First-principles data

crystal  space group  case  functional  remark  result
gaseous Ti(NHMe)(OMe)3  -  name: trimethoxo(methylamido)titanium  r²SCAN-D4//ωB97X-D3(BJ)  not checked against measurements  vertical ionization potential 8.03 eV; ionization energy (adiabatic) 7.26 eV; adiabatic electron affinity E_ea 0.07 eV; E(neutral) − E(anion) at the anion's equilibrium geometry 0.67 eV
Si  Fd-3m  interstitial B at the perfect 60° dislocation, Burgers vector 1/2⟨110⟩, line along ⟨110⟩, glide plane (111), core structure: glide set, with a 5/7 ring and its core atoms paired along the line, one defect per 15.4 Å of line  dielectric-dependent r²SCAN hybrid on r²SCAN geometries  the same calculation in r2SCAN missed its lab check  binding energy to the dislocation (positive = attractive) for a mid-gap Fermi level, charge state -1 at the core and +1 in the bulk 2.33 eV
gas-phase dissociative electron attachment e⁻ + Sb(iPr)Cl2 → Sb(iPr)Cl⁻ + Cl  -  -  ωB97M-V//ωB97X-D3(BJ)  not checked against measurements  thermodynamic threshold energy at 0 K 2.00 eV
a-Al₂O₃ (7.2 OH/nm²)  -  MoO2Cl2 adsorbed on a full inhibitor layer of HCOOH (bound by HCOOH + OH* → CHO2* + H2O; 4.5 per nm²), less one molecule per cell,, 1.11 nm² supercell  optB88-vdW//r²SCAN+rVV10  not checked against measurements; one patch of a glass that a learned potential made; the slab has a lower form  molecular ΔE_ads (negative for binding) -0.94 eV
Mo₂SbS₂  P2₁/m  r²SCAN geometry, b < a < c setting  PBEsol + Boltzmann transport with a constant mean free path  the same calculation in r2SCAN missed its lab check; so anisotropic that a polycrystal's value can lie far from the mean  ordinary ⟨R_H⟩ (295 K, B → 0, orientation average) 4.31 ×10⁻¹⁰ m³/C
slab model of the orthorhombic Pca21 ZrO₂ (100) surface (free-standing, 6 cation layers)  -  polar axis ∥ c, biaxial strain ε = +3%, uncapped  one-shot HSE06 on r²SCAN+rVV10 orbitals and geometries  not checked against measurements; it may have no barrier to the lower form; only metastable; the k-mesh can miss a band edge  electron affinity (E_vac − bulk E_C), higher-E_vac face 2.91 eV; electron affinity measured from the bulk E_C to the lower of the two surface vacuum levels 2.76 eV
1L-GeS in the SnS-type phase  -  ε_zigzag = +2%, armchair axis fixed, relaxed from a polar configuration  DFT (r2SCAN)  not checked against measurements  armchair lattice constant 4.690 Å; lattice parameter in the zigzag direction 3.606 Å; height difference h between the uppermost and lowermost atomic planes 2.59 Å; armchair component of the polar cation displacement 0.749 Å; in-plane polarization P_2D 537 pC/m; effective charge per metal atom averaged over the polar displacement 3.8 e
SiF₂CH₃* → SiFCH₃* + F* on Ir(111)  -  -  RPBE//rev-vdW-DF2  not checked against measurements  Δ_rE for separately adsorbed species 1.12 eV
gaseous C6H5FN (SMILES [NH]c1ccc(F)cc1)  -  -  ωB97M-V//ωB97X-D3(BJ)  not checked against measurements  ionization energy (adiabatic) 7.85 eV
Ru substituted at the Ti position in non-crystalline Ti₄₂Si₈N₅₀  -  sample mean, one value per site  PBEsol on r²SCAN geometries  not checked against measurements; a learned potential made the glass; some hops don't start from their lowest state; some hops differ from the host atom's; sites were chosen for an easy hop of the host's atom  E_bind to an adjacent Ti vacancy (> 0 for attraction) 0.04 eV
dissociation of adsorbed EtCp into cyclo[C(CH₂CH₃)CCHCHCH]* and H* on the Ru(10-15) surface  -  -  harmonic transition-state theory on RPBE//rev-vdW-DF2  -  log₁₀ of the forward rate constant k_f (s⁻¹) at 200 °C 4.9; log₁₀ of the forward rate constant k_f (s⁻¹) at 300 °C 6.3; log₁₀ of the forward rate constant k_f (s⁻¹) at 400 °C 7.4; log₁₀(k_−1/s⁻¹), reverse step, per site with θ = 1 for each reacting adsorbate, T = 300 °C 7.4
amorphous In-Ga-Zn oxide (In:Ga:Zn = 2:2:1)  -  O atom (bonded to 1 In, 1 Ga and 2 Zn; 3.93 Å from the defect) at interstitial H (charge -1; as H on metal; nearest metals Zn at 1.6 Å, In at 2.3 Å, In at 2.6 Å, Ga at 3.4 Å and In at 3.6 Å)  HSE06 on r²SCAN geometries  such values missed their lab check; a learned potential made the glass; usually not the lowest form at this charge  ¹⁷O quadrupolar coupling constant C_Q -3.76 MHz
scission of SiCl₃I* into SiCl₂I* and Cl* on the (100) face of the δ phase of Ni₂Si terminated by Ni (axes b < a < c)  -  -  optB88-vdW//rev-vdW-DF2  not checked against measurements; a bond is so stretched that an adsorbate may be little more than its pieces  Δ_rE for separately adsorbed species -1.39 eV
Cl atom loss from gaseous AlHFCl to form AlHF  -  -  B2GP-PLYP-D3(BJ)//ωB97X-D3(BJ)  not checked against measurements  bond strength (BDE, 0 K) 5.03 eV
the Zr adatom on Si/Zr-terminated CrB-type ZrSi(111)  -  ideal cut, lowest-energy termination  DFT-PBEsol  not checked against measurements; uses lower magnetic states in which it wasn't relaxed  effective formation energy E_f,eff at T = 300 °C, referenced to the stoichiometric bulk 2.65 eV
Fe–Br pair (neutral atoms, isolated)  -  lowest-energy state found, separate α and β spatial orbitals  scalar-relativistic r²SCAN  -  difference between the numbers of majority- and minority-spin electrons at 2 Å 3